IrTi (No. 65) was studied in PET-OMat-S (machine-learned potential), where its formation energy equals -0.87 eV atom⁻¹.
NaCd2AlS4 (I-42m) (on the lattice of AgCd2AlS4) was studied in r²SCAN (remark: without LO-TO splitting), where its ω_max(Γ) equals 447 1/cm.
Within AFQMC, AlBP2 (P-4m2) is found to have a crystal binding energy relative to isolated atoms of 4.547 eV atom⁻¹.
NiTa8Si3 (No. 89) was studied in HSE06, where its lowest optical-branch frequency at the BZ center (negative for an imaginary mode) equals 104.6 1/cm.
PbSi5 (No. 44) was studied in GGA-PBEsol, where its mean atomic volume equals 22.6 Å³/atom.
Within PET-OMat-S (machine-learned potential), PdIrTi4 (No. 123) (remark: without LO-TO splitting) is found to have an ω_max(Γ) of 336 1/cm.
ordered PbS0.8Se0.2 (No. 12) was studied in MS0, where its calculated band-gap energy equals 0.50 eV.
Within Stillinger-Weber (force field), Hg4SeTe3 (Pm) is found to have a lowest optical-branch frequency at the BZ center (negative for an imaginary mode) of 38.54 1/cm.